Simulation summary

Q: What does r2SCAN meta-GGA give for the (010) surface of BaCa<sub>2</sub>Ge<sub>3</sub>O<sub>9</sub> (P-1) (terminated by O over O, Ba, Ge and O)?
A: The surface energy is 0.73 J/m².

Q: What does r2SCAN meta-GGA give for the (010) surface of Y-Ni-Al compound Y<sub>4</sub>Ni<sub>6</sub>Al<sub>23</sub> (C2/m) (terminated by Y<sub>4</sub>Ni<sub>6</sub>Al<sub>23</sub> over Y<sub>4</sub>Ni<sub>6</sub>Al<sub>23</sub>)?
A: The surface energy is 1.51 J/m².

Q: What does r2SCAN+rVV10 give for trigonal Ba4Cr2US9(10-10) surface (P321) (terminated by S over half a plane of S and Ba)?
A: The surface energy is 0.91 J/m².

Q: What does r2SCAN meta-GGA give for the (100) surface of nickel germanide (Ni<sub>8</sub>Ge) (I4/mmm) (terminated by half a plane of Ni<sub>2</sub>Ge over 3 Ni)?
A: The surface energy is 2.25 J/m².

In experiments on HfC (phase not stated), the mean surface energy is 1.825 J/m² (1773 K, multiphase equilibrium).
Q: What does r2SCAN meta-GGA give for the (110) surface of B1 HfC (terminated by HfC over HfC)?
A: The surface energy is 3.85 J/m².

Task: estimate the r2SCAN meta-GGA result for the (010) surface of ScVO<sub>2</sub>(SeO<sub>3</sub>)<sub>2</sub> (P2<sub>1</sub>/c) (terminated by O over Sc).
Answer: surface energy 0.37 J/m²

Task: estimate the r2SCAN meta-GGA result for the (10-3) surface of Ca-Rh compound Ca<sub>13</sub>Rh<sub>2</sub> (P-1) (terminated by Ca (out of Ca<sub>13</sub>Rh<sub>2</sub>) over Ca<sub>12</sub>Rh<sub>2</sub> (out of Ca<sub>13</sub>Rh<sub>2</sub>) and Ca<sub>13</sub>Rh<sub>2</sub>).
Answer: surface energy 0.55 J/m²

Q: What does r2SCAN meta-GGA give for the (31-1) surface of ordered Hg<sub>0.5</sub>Cd<sub>0.5</sub>O (C2/m) (terminated by O over HgCd)?
A: The surface energy is 0.56 J/m².

Task: estimate the r2SCAN+rVV10 result for the (010) surface of silver mercury tin selenide (Ag<sub>2</sub>HgSnSe<sub>4</sub>) (Pmn2<sub>1</sub>) (terminated by 2 Se over 2 Ag).
Answer: surface energy 0.25 J/m²

Q: What does r2SCAN meta-GGA give for the (11-1) surface of rubidium zirconium molybdenum oxide (Rb<sub>8</sub>ZrMo<sub>6</sub>O<sub>24</sub>) (C2/m) (terminated by half a plane of O over O)?
A: The surface energy is 0.21 J/m².

Q: What does r2SCAN+rVV10 give for the (010) surface of C3H9AsN6O4 (P-1) (ending in H over N)?
A: The surface energy is 0.21 J/m².

Task: estimate the r2SCAN meta-GGA result for the (111) surface of L12 TiIr3 (Pm-3m) (ending in TiIr3 over TiIr3).
Answer: surface energy 2.72 J/m²

Task: estimate the r2SCAN meta-GGA result for the (100) surface of lead phosphide (PbP<sub>7</sub>) (P2<sub>1</sub>/c) (terminated by P over P and Pb).
Answer: surface energy 0.54 J/m²

Q: What does r2SCAN+rVV10 give for the (100) surface of cubic antiperovskite Sr<sub>3</sub>BiN (terminated by half a plane of Sr<sub>2</sub>N over SrBi)?
A: The surface energy is 0.98 J/m².

Q: What does r2SCAN meta-GGA give for the (110) surface of antiperovskite Y<sub>3</sub>InC (terminated by half a plane of Y over YInC)?
A: The surface energy is 1.40 J/m².

Task: estimate the r2SCAN+rVV10 result for the (101) surface of La2Te (I4/mmm) (ending in half a plane of La over La and Te).
Answer: surface energy 1.00 J/m²

Q: What does r2SCAN meta-GGA give for the (001) surface of BaZn<sub>2</sub>Si<sub>2</sub>O<sub>7</sub> (Cmcm) (terminated by half a plane of Zn over 2 O)?
A: The surface energy is 1.00 J/m².

Task: estimate the r2SCAN meta-GGA result for the (31-1) surface of Sr2Cu2ZrSe5 (C2/m) (ending in Cu over SrSe).
Answer: surface energy 0.39 J/m²

Q: What does r2SCAN meta-GGA give for the (101) surface of scheelite-type RbReO<sub>4</sub> (terminated by O over O, Re and O)?
A: The surface energy is 0.26 J/m².

Q: What does r2SCAN meta-GGA give for the (110) surface of bismuth gold oxide (Bi<sub>3</sub>AuO<sub>6</sub>) (P2/m) (terminated by O over O and O)?
A: The surface energy is 0.41 J/m².

Q: What does r2SCAN meta-GGA give for the (100) surface of L21 Co<sub>2</sub>TiGa (terminated by half a plane of Co over TiGa)?
A: The surface energy is 2.83 J/m².

Task: estimate the r2SCAN meta-GGA result for the (11-20) surface of Y3Pd4 (R-3) (ending in half a plane of Pd over Y).
Answer: surface energy 1.29 J/m²

Task: estimate the r2SCAN meta-GGA result for the (111) surface of strontium iridium carbide (Sr<sub>3</sub>Ir<sub>2</sub>C) (C2/c) (terminated by Sr over Sr).
Answer: surface energy 0.67 J/m²

Q: What does r2SCAN meta-GGA give for the (0001) surface of Zr3O (P6322) (ending in half a plane of O over 3 Zr)?
A: The surface energy is 1.85 J/m².

Q: What does r2SCAN+rVV10 give for the (001) surface of SI<sub>2</sub>O<sub>6</sub> (C2/c) (terminated by O over 2 O)?
A: The surface energy is 0.16 J/m².

Task: estimate the r2SCAN meta-GGA result for the (010) surface of 6-MnP4 (P-1) (ending in half a plane of P over P).
Answer: surface energy 1.71 J/m²

Task: estimate the r2SCAN meta-GGA result for the (010) surface of Bi6Cr2O15 (Ccc2) (ending in O over Bi).
Answer: surface energy 0.39 J/m²

Task: estimate the r2SCAN meta-GGA result for the (110) surface of Heusler Pd<sub>2</sub>TiSn (terminated by Pd<sub>2</sub>TiSn over Pd<sub>2</sub>TiSn).
Answer: surface energy 1.35 J/m²

Q: What does r2SCAN meta-GGA give for the (104) surface of Sc-Pd-Zn compound Sc<sub>4</sub>Pd<sub>3</sub>Zn (P4/mmm) (terminated by Sc<sub>4</sub>Pd<sub>3</sub>Zn over Sc<sub>4</sub>Pd<sub>3</sub>Zn)?
A: The surface energy is 1.32 J/m².

Task: estimate the r2SCAN meta-GGA result for the (10-2) surface of LaNb3O9 (P21/m) (ending in 2 O over 2 O and LaO).
Answer: surface energy 0.75 J/m²

Task: estimate the r2SCAN+rVV10 result for the (101) surface of Cu(SCN)2 (P-1) (ending in Cu(SCN)2 over Cu(SCN)2).
Answer: surface energy 0.16 J/m²

Task: estimate the r2SCAN meta-GGA result for the (001) surface of MnAl (Pmma) (ending in Al over 2 Mn).
Answer: surface energy 1.63 J/m²